monoclinic ZrO2 (space group P21/c), Bi on Zr's site, charge 0, spin 1/2, about C1 symmetry, nucleus: O with 3 Zr at 2.13 to 2.26 Å and 1 Bi at 2.35 Å, 2.35 Å from the atom with the most spin by HSE06 hybrid DFT (remark: this charge is never the stable one) → PAW-sphere p spin population of the atom 0.049 electrons
baddeleyite-type HfO₂, Oᵢ-Sn_Hf, charge -1, spin 1/2, about C1 symmetry, nucleus: O with 1 O at 2.04 Å and 3 Hf at 2.08 to 2.20 Å, 2.04 Å from the atom with the most spin by HSE06 hybrid DFT (remark: this charge is never the stable one) → PAW-sphere p spin population of the atom 0.329 electrons
α-quartz SiO₂, Zr_Si-S_O, charge +1, spin 1/2, about C1 symmetry, nucleus: O with 1 Si at 1.61 Å and 1 Zr at 1.94 Å, 2.82 Å from the atom with the most spin by HSE06 hybrid DFT → PAW-sphere p spin population of the atom 0.025 electrons
α-Al2O3 (space group R-3c), Ge on Al's site next to Si on Al's site, charge -1, spin 1/2, about C3 symmetry, nucleus: O with 4 Al at 1.87 to 1.99 Å, 2.81 Å from the atom with the most spin, mean of 3 alike by HSE06 hybrid DFT (remark: this charge is never the stable one) → PAW-sphere p spin population of the atom 0.025 electrons
wurtzite AlN (space group P6₃mc), Hᵢ-Ti_Al, charge +1, spin 1/2, about Cs symmetry, nucleus: N with 1 H at 1.03 Å, 3 Al at 1.96 to 1.98 Å and 1 Ti at 2.14 Å, 2.14 Å from the atom with the most spin by HSE06 hybrid DFT (remark: this charge is never the stable one) → PAW-sphere p spin population of the atom 0.008 electrons
HfSiO₄ (space group I4₁/amd), Y_Hf-La_Hf, charge 0, spin 1, about C1 symmetry, nucleus: O with 1 Si at 1.65 Å and 1 Hf at 2.09 Å, with the most spin by HSE06 hybrid DFT (remark: the defect's images may have set the spin's place) → PAW-sphere p spin population of the atom 0.481 electrons